Calculated properties

orthorhombic Gd₃MoC₇ [No. 63]; PBE+U; calculated Eg sampled on the k-grid (possibly larger than the full-zone gap, set to 0 when less than 0.1 eV) 0.00 eV
trigonal K₉TiFe₂F₁₈ [No. 164]; r²SCAN; calculated Eg sampled on the k-grid (possibly larger than the full-zone gap, set to 0 when less than 0.1 eV) 0.00 eV
orthorhombic PbCr₂Nb₂O₉ [No. 36]; PBE+U; calculated Eg sampled on the k-grid (possibly larger than the full-zone gap, set to 0 when less than 0.1 eV) 1.31 eV
orthorhombic SmMnCu₄Ga [No. 62]; PBE (remark: 4f levels left out); calculated Eg sampled on the k-grid (possibly larger than the full-zone gap, set to 0 when less than 0.1 eV) 0.00 eV
monoclinic Nb₄V₂BC₄ [No. 12]; PBE; calculated Eg sampled on the k-grid (possibly larger than the full-zone gap, set to 0 when less than 0.1 eV) 0.00 eV
Sc3Fe20B6 [Fm-3m]; PBE; calculated Eg sampled on the k-grid (possibly larger than the full-zone gap, set to 0 when less than 0.1 eV) 0.00 eV
monoclinic ScMnWO₆ [No. 15]; r²SCAN; calculated Eg sampled on the k-grid (possibly larger than the full-zone gap, set to 0 when less than 0.1 eV) 1.07 eV
monoclinic Sr₅V₂CrO₁₀ [No. 8]; r²SCAN; calculated Eg sampled on the k-grid (possibly larger than the full-zone gap, set to 0 when less than 0.1 eV) 0.00 eV
rhombohedral Ca₂Mg₂MnO₅ [No. 166]; r²SCAN; calculated Eg sampled on the k-grid (possibly larger than the full-zone gap, set to 0 when less than 0.1 eV) 2.67 eV
orthorhombic NdMo₃Fe₉ [No. 44]; PBE (remark: 4f levels left out); calculated Eg sampled on the k-grid (possibly larger than the full-zone gap, set to 0 when less than 0.1 eV) 0.00 eV
orthorhombic VMn₃O₆ [No. 65]; r²SCAN; calculated Eg sampled on the k-grid (possibly larger than the full-zone gap, set to 0 when less than 0.1 eV) 0.00 eV
hexagonal Ho₃PtNi₂Si₃ [No. 189]; PBE (remark: 4f levels left out); calculated Eg sampled on the k-grid (possibly larger than the full-zone gap, set to 0 when less than 0.1 eV) 0.00 eV
hexagonal TbFe₄B [No. 191]; PBE (remark: 4f levels left out); calculated Eg sampled on the k-grid (possibly larger than the full-zone gap, set to 0 when less than 0.1 eV) 0.00 eV
orthorhombic Sc₂Cr₃Si₅ [No. 72]; PBE; calculated Eg sampled on the k-grid (possibly larger than the full-zone gap, set to 0 when less than 0.1 eV) 0.00 eV
hexagonal Eu₃Y₇RhCd₃ [No. 194]; PBE+U; calculated Eg sampled on the k-grid (possibly larger than the full-zone gap, set to 0 when less than 0.1 eV) 0.00 eV
monoclinic Li₄MnF₈ [No. 3]; PBE+U; calculated Eg sampled on the k-grid (possibly larger than the full-zone gap, set to 0 when less than 0.1 eV) 2.58 eV
rhombohedral CaNiC₂O₆ [No. 148]; PBE+U; calculated Eg sampled on the k-grid (possibly larger than the full-zone gap, set to 0 when less than 0.1 eV) 3.89 eV
monoclinic CoFe₂CrO₆ [No. 12]; r²SCAN; calculated Eg sampled on the k-grid (possibly larger than the full-zone gap, set to 0 when less than 0.1 eV) 0.22 eV
tetragonal V₂AsO₅ [No. 141]; PBE+U; calculated Eg sampled on the k-grid (possibly larger than the full-zone gap, set to 0 when less than 0.1 eV) 0.00 eV
cubic FeNi₂₁InSi₆ [No. 216]; PBE; calculated Eg sampled on the k-grid (possibly larger than the full-zone gap, set to 0 when less than 0.1 eV) 0.00 eV
tetragonal Rh₄V₃Ge₆ [No. 139]; PBE; calculated Eg sampled on the k-grid (possibly larger than the full-zone gap, set to 0 when less than 0.1 eV) 0.00 eV
Sr5V3Fe2O15 [P-3m1]; PBE+U; calculated Eg sampled on the k-grid (possibly larger than the full-zone gap, set to 0 when less than 0.1 eV) 0.00 eV
hexagonal Ag₄CrSnO₆ [No. 182]; r²SCAN; calculated Eg sampled on the k-grid (possibly larger than the full-zone gap, set to 0 when less than 0.1 eV) 0.00 eV
tetragonal ErFeC₄ [No. 139]; PBE (remark: 4f levels left out); calculated Eg sampled on the k-grid (possibly larger than the full-zone gap, set to 0 when less than 0.1 eV) 0.00 eV